Computed values

r²SCAN+rVV10 predicts that the reaction SiF4(g) → SiF3* + F* (dissociative adsorption; SiF3 goes to the C atom and F to the Si atom) at an atom of a step's edge and the lower terrace's nearest (bare C and bare Si) on otherwise hydrogen-terminated 4H-SiC(0001) surface with steps one bilayer high (2.62 nm² simulation cell) has a length of the new Si-C bond in the product of 1.87 Å and a length of the new F-Si bond in the product of 1.61 Å.